Compound & Symmetry & Functional & Formation energy [eV/atom] \\
\hline
SnInPd$_3$Na & #156 & r²SCAN & -0.5 \\